MACE-MPA-0 (machine-learned potential) gives In2Ag2SnSb (P4mm) (remark: without LO-TO splitting) a maximum zone-center phonon frequency (no LO-TO splitting) of 117 cm^-1.
PET-OMat-S (machine-learned potential) gives La2Sc2InN5 (R3m) (remark: without LO-TO splitting) a maximum zone-center phonon frequency (no LO-TO splitting) of 542 cm^-1.
DFT (PBEsol) gives orthorhombic AlBAsSb (Pmm2, no. 25) an incompressibility of 81 GPa.
DFT (r2SCAN) predicts that K2Y2SeS3 (Cm) has an E_f of -2.13 eV per atom.
HISS gives cubic AlGaNi (F-43m, no. 216) a volume per atom of 14.7 Å³ per atom.
DFT (PBEsol) predicts that CaSc2TiO6 (R-3) has a static k value of 22.1.
In the lab, Y2S3 (δ, P21/m) shows a density of 3.87 g/cm³. DFT (r2SCAN) predicts that monoclinic Y2S3 (C2/m, no. 12) has a density ρ of 3.511 g cm⁻³, a mean nearest-neighbor separation of 2.716 Å, a cell parameter a of 6.862 Å, a lattice parameter b of 11.86 Å, a c of 6.758 Å and a β angle of the conventional unit cell of 109.5 deg.
DFT (PBEsol) gives orthorhombic Mo3Nb2Hf (Cmmm, no. 65) a Debye temperature derived from elastic moduli of 300.7 K.
GFN1-xTB (tight binding) predicts that tetragonal ordered ZrSe0.75S0.25 (I4mm, no. 107) (remark: doubtful: it relaxed to a cell whose proportions differ from the given one's by over 8%) has a density of states N(E) averaged over approximately EF ± 0.4 eV of 3.696 states/eV per atom and a highest phonon frequency at q = 0 for the cell used in the calculation of 180.3 cm^-1.
PET-OMat-S (machine-learned potential) predicts that tetragonal RhTa2Si2 (P4/mbm, no. 127) (remark: doubtful: it relaxed to a cell whose proportions differ from the given one's by over 8%) has a G_VRH of 100.1 GPa, an aggregate Young's modulus Y (VRH) of 256.4 GPa, an elastic stiffness constant C11 of 351.3 GPa, an elastic stiffness constant C12 of 134.5 GPa, an elastic stiffness constant C13 of 152.0 GPa and an elastic stiffness constant C33 of 215.9 GPa.
hybrid DFT (HSE06) predicts that monoclinic WSrO4 (P2/c, no. 13) has a theoretical direct gap Eg,dir of 4.455 eV.
DFT (PBEsol) predicts that Mg4SSe2Te (P-4m2) has a CBM effective mass of 0.20 m₀.
evGW0@PBEsol predicts that tetragonal HgNa2Se2 (I4/mmm, no. 139) (+1.6% biaxial strain in the (001) plane, other dimensions held) has a theoretical band gap Eg of 2.77 eV.
PBEsol+D3 predicts that tetragonal GaAuTe2 (I-42d, no. 122) (remark: without LO-TO splitting) has a maximum zone-center phonon frequency (no LO-TO splitting) of 204 cm^-1.
DFT (PBEsol) predicts that tetragonal GaAgZr4 (I422, no. 97) (-1.6% uniaxial strain along [100]) has a volume per atom of 20.0 Å³ per atom.
HSEsol gives rhombohedral Al3Ga2P3As2 (R3m, no. 160) (-1% biaxial strain in the (0001) plane) a theoretical direct gap Eg,dir of 2.271 eV.
HISS gives orthorhombic AlCuMo3Nb3 (Pmm2, no. 25) a density of states N(E) averaged over approximately EF ± 0.2 eV of 0.781 states/eV per atom.
DFT (r2SCAN) predicts that rhombohedral Zn2Hg2CaS5 (R3m, no. 160) has a volume per atom of 24.1 Å³ per atom.
PET-MAD-S 1.6 (machine-learned potential) gives tetragonal GaAu2BaGe (I-4m2, no. 119) a G_VRH of 24.85 GPa, an aggregate Young's modulus Y (VRH) of 66.16 GPa, an elastic stiffness constant C11 of 113.8 GPa, an elastic stiffness constant C12 of 34.95 GPa, an elastic stiffness constant C13 of 52.11 GPa and an elastic stiffness constant C33 of 83.32 GPa.
revTPSS gives Cd5S2Se2Te (R3m) (remark: doubtful: it includes the strain energy of another functional's geometry) an E_f of -0.44 eV per atom.
rSCAN predicts that trigonal IrNaSe2 (P-3m1, no. 164) has a volume per atom of 20.5 Å³ per atom.
DFT (PBEsol) gives orthorhombic ordered RhCd0.5Hg1.5 (Cmmm, no. 65) (+1.5% uniaxial strain along [010]) a volume per atom of 17.5 Å³ per atom.
DFT (r2SCAN) predicts that Cd2STe (R3m) has a lowest zone-centre optic mode frequency (negative when imaginary) of 33.51 cm^-1, a Tr(κL)/3 at 300 K of 4.749 W/(m K), a κ_lat ⊥ c at 300 K of 4.845 W/(m K), a κph ∥ c at 300 K of 4.556 W/(m K) and a mean phonon thermal conductivity κph at 300 K, excluding phonon-isotope scattering of 4.830 W/(m K).
DFT (r2SCAN) gives cubic BiGaMg (F-43m, no. 216) a density ρ of 6.302 g cm⁻³, a mean nearest-neighbor separation of 2.960 Å, a cell parameter a of 6.835 Å and a mean Ga-site bond distance (CN = 4) of 2.960 Å.